Calculated properties

## O8 Si1 Ti2 Zr1 (Cmmm, No. 65), (100) facet, 9.5 Å thick film
HISS results
E_vac − E_VBM: 8.54 eV

## hafnium titanium selenide (HfTi2Se6) (P-31m, No. 162), free-standing 2D crystal, number of layers: 2
r2SCAN+rVV10 results
E_vac − E_VBM: 5.48 eV

## H1 Se2 Y1, free-standing 2D crystal
TASK results
E_vac − E_VBM: 6.46 eV

## rubidium magnesium antimonide (RbMgSb) (P4/nmm, No. 129), (100) facet, 7.3 Å thick film
PBEsol results
E_vac − E_VBM: 3.57 eV